HSE06 ΔSCF on r²SCAN geometries run on amorphous InGaZnO4 generated with a cooling rate of 3 K/ps, In atom (with a share of the trapped electrons; neighbours O at 2.06, 2.21, 2.41 and 2.42 Å; nearest metal In at 2.85 Å; 2.13 Å from the defect) at an O vacancy holding one H (charge -1; as H on metal; the missing O was bonded to 2 In, 1 Ga and 1 Zn; nearest metals In at 1.3 Å, In at 2.1 Å, Ga at 2.3 Å, Zn at 2.7 Å and Ga at 3.4 Å) (remark: not checked against measurements; a learned potential made the glass; metals trap two of the electrons, and in HSE06 such forms are almost never as stable as charge +1; without the cell's charged background, about 0.2 eV higher per unit of positive charge) finished: indium 3d core-level binding energy minus its mean value in the film without defects = -0.32 eV